Q: What does harmonic transition-state theory on optB88-vdW//rev-vdW-DF2 give for the Langmuir–Hinshelwood step Al(CH₃)₃* + RuF₅* → Al(CH₃)₃F* + RuF₄* on Ru(0001) (remark: the same calculation in rev-vdW-DF2 missed its lab check on barriers; a lower path, on which other bonds change too, may exist; the barrier may be far too high, as the top wasn't joined to the reactant; no saddle, as the path falls straight to the products; further bonds break past the saddle)?
A: The log10 of the forward rate constant in s⁻¹ (200 °C, per site at unit coverages) is 8.7, the log10 of the forward rate constant in s⁻¹ (300 °C, per site at unit coverages) is 9.4 and the log10 of the forward rate constant in s⁻¹ (400 °C, per site at unit coverages) is 9.9.

Q: What does harmonic transition-state theory on optB88-vdW//rev-vdW-DF2 give for HCOOH* → HCO* + OH* on Mo(110) precovered with 5.3 I atoms/nm² (simulation cell of 1.12 nm² in the surface plane) (remark: the same calculation in rev-vdW-DF2 missed its lab check on clean surfaces' barriers; the layer rearranges into a higher form than its reference, and a lower one may exist)?
A: The log10 of the forward rate constant in s⁻¹ (200 °C) is 10.8, the log10 of the forward rate constant in s⁻¹ (300 °C) is 11.3, the log10 of the forward rate constant in s⁻¹ (400 °C) is 11.6 and the log10 of the backward rate constant in s⁻¹ (300 °C, per site at unit coverages) is -0.2.

Task: estimate the harmonic transition-state theory on optB88-vdW//rev-vdW-DF2 result for HBr* → Br* + H* on Al-terminated D0₂₃-ZrAl₃(110) (remark: the same calculation in rev-vdW-DF2 missed its lab check on barriers).
Answer: log10 of the forward rate constant in s⁻¹ (200 °C) 12.1, log10 of the forward rate constant in s⁻¹ (300 °C) 12.2, log10 of the forward rate constant in s⁻¹ (400 °C) 12.2, log10 of the backward rate constant in s⁻¹ (300 °C, per site at unit coverages) -3.8 and log10 of the reaction probability per collision from the gas (300 °C) -0.1

Task: estimate the harmonic transition-state theory on r2SCAN+rVV10//rev-vdW-DF2 result for the reaction Rh(EtCp)(cod)* + O* → Rh(cyclo[C(CHCH3)CHCHCHCH])(cod)* + OH* on Rh(100) (cod: 1,5-cyclooctadiene) (remark: the same calculation in rev-vdW-DF2 missed its lab check on barriers; an adsorbed state has a lower form, perhaps behind a barrier).
Answer: log10 of the forward rate constant in s⁻¹ (200 °C, per site at unit coverages) 4.7, log10 of the forward rate constant in s⁻¹ (300 °C, per site at unit coverages) 6.0 and log10 of the forward rate constant in s⁻¹ (400 °C, per site at unit coverages) 6.9

Q: What does harmonic transition-state theory on rev-vdW-DF2 give for the reaction Ir(hfac)(CO)2* → Ir(hfac)(CO)* + CO* on Ir(111) precovered with 5.6 NH per nm² (1.61 nm² cell, hfac: hexafluoroacetylacetonate) (remark: this method missed its lab check on clean surfaces' barriers; the layer rearranges into a lower form than its reference; the layer has a lower arrangement that the search missed; the barrier may be too high, as the path starts above the reactants' lowest state; counts from the reactant's rearranged layer; the top may be too high, as its layer is in a higher form than the reactant's; the search may have missed a lower arrangement of the layer; may be too fast, as any rise to the separated fragments isn't counted)?
A: The log10 of the forward rate constant in s⁻¹ (200 °C) is 4.6, the log10 of the forward rate constant in s⁻¹ (300 °C) is 6.1 and the log10 of the forward rate constant in s⁻¹ (400 °C) is 7.2.

Task: estimate the harmonic transition-state theory on RPBE//rev-vdW-DF2 result for the reaction MoOCl4* → MoOCl3* + Cl* on Si-terminated tetragonal MoSi2(112) precovered with 3.2 N(CH3)2 per nm² (1.24 nm² cell) (remark: the barrier may be too high, as the path starts above the reactants' lowest state; the surface itself rearranges; may be too fast, as any rise to the separated fragments isn't counted).
Answer: log10 of the forward rate constant in s⁻¹ (200 °C) 5.1, log10 of the forward rate constant in s⁻¹ (300 °C) 6.2, log10 of the forward rate constant in s⁻¹ (400 °C) 7.0 and log10 of the reaction probability per collision from the gas (300 °C, if the layer doesn't block it) -9.3

Task: estimate the harmonic transition-state theory on RPBE//rev-vdW-DF2 result for CH₃CHCHC* → CH₃CCHC* + H* on θ-CuAl₂(101) (Al/Cu-terminated) (remark: the surface itself rearranges).
Answer: log10 of the forward rate constant in s⁻¹ (200 °C) 2.4, log10 of the forward rate constant in s⁻¹ (300 °C) 4.4, log10 of the forward rate constant in s⁻¹ (400 °C) 5.7 and log10 of the backward rate constant in s⁻¹ (300 °C, per site at unit coverages) 5.0

Task: estimate the harmonic transition-state theory on RPBE//rev-vdW-DF2 result for CH₂NH(ads) → CH₂(ads) + NH(ads) on η2-phase CuAl(001), Al/Cu-terminated, Miller indices referred to axes b < c < a.
Answer: log10 of the forward rate constant in s⁻¹ (200 °C) -2.6, log10 of the forward rate constant in s⁻¹ (300 °C) 0.4, log10 of the forward rate constant in s⁻¹ (400 °C) 2.5, log10 of the backward rate constant in s⁻¹ (300 °C, per site at unit coverages) -0.7 and log10 of the reaction probability per collision from the gas (300 °C) -4.9

Task: estimate the harmonic transition-state theory on optB88-vdW//rev-vdW-DF2 result for *Hf(NH₂)Br₃ → *Hf(NH)Br₃ + *H on the Hf/N-terminated HfN(100) facet (remark: the same calculation in rev-vdW-DF2 missed its lab check on barriers).
Answer: log10 of the forward rate constant in s⁻¹ (200 °C) 0.3, log10 of the forward rate constant in s⁻¹ (300 °C) 2.5, log10 of the forward rate constant in s⁻¹ (400 °C) 4.1 and log10 of the backward rate constant in s⁻¹ (300 °C, per site at unit coverages) -2.7

Task: estimate the harmonic transition-state theory on RPBE//rev-vdW-DF2 result for the reaction SiH3N(CH3)2* → N(CH3)2* + SiH3* on Ru/Si-terminated CsCl-type RuSi(110) precovered with 12.3 F per nm² (simulation cell of 0.97 nm² in the surface plane) (remark: the surface itself rearranges; the layer rearranges into a lower form than its reference; an adsorbed state may be short-lived; it may split as it lands; the layer has a lower arrangement that the search missed; counts from the reactant's rearranged layer; the top may be too high, as its layer is in a higher form than the reactant's; may include a further rebuilding of the surface; only an estimate, as no saddle converged; may be too fast, as any rise to the separated fragments isn't counted).
Answer: log10 of the forward rate constant in s⁻¹ (200 °C) -60.6, log10 of the forward rate constant in s⁻¹ (300 °C) -48.0 and log10 of the forward rate constant in s⁻¹ (400 °C) -39.1

Q: What does harmonic transition-state theory on r2SCAN+rVV10//rev-vdW-DF2 give for the reaction Ni(tmeda)Cl₂* + Al(C₂H₅)₂* → Ni(tmeda)Cl* + Al(C₂H₅)₂Cl* on Al-terminated NiAl(100) (tmeda: tetramethylethylenediamine) (remark: the same calculation in rev-vdW-DF2 missed its lab check on barriers; further bonds break past the saddle)?
A: The log10 of the forward rate constant in s⁻¹ (200 °C, per site at unit coverages) is 7.8, the log10 of the forward rate constant in s⁻¹ (300 °C, per site at unit coverages) is 8.5, the log10 of the forward rate constant in s⁻¹ (400 °C, per site at unit coverages) is 9.0 and the log10 of the backward rate constant in s⁻¹ (300 °C, per site at unit coverages) is 8.9.

Task: estimate the harmonic transition-state theory on RPBE//rev-vdW-DF2 result for hydrogen loss from adsorbed CHCHNH (CHCHNH* → CHCHN* + H*) on the Ni/Si-terminated NiSi(010) slab with bulk axes b < a < c.
Answer: log10 of the forward rate constant in s⁻¹ (200 °C) 1.6, log10 of the forward rate constant in s⁻¹ (300 °C) 3.6, log10 of the forward rate constant in s⁻¹ (400 °C) 5.0 and log10 of the backward rate constant in s⁻¹ (300 °C, per site at unit coverages) 6.0

Task: estimate the harmonic transition-state theory on RPBE//rev-vdW-DF2 result for the reaction Al(CH₃)₂Cl* → Al(CH₃)Cl* + CH₃* on Al-terminated RuAl(100) precovered with 1.9 PF₃ per nm² (simulation cell of 1.07 nm² in the surface plane) (remark: an adsorbed state may be short-lived; the surface itself rearranges; may be too fast, as any rise to the separated fragments isn't counted).
Answer: log10 of the forward rate constant in s⁻¹ (200 °C) 6.6, log10 of the forward rate constant in s⁻¹ (300 °C) 7.8 and log10 of the forward rate constant in s⁻¹ (400 °C) 8.7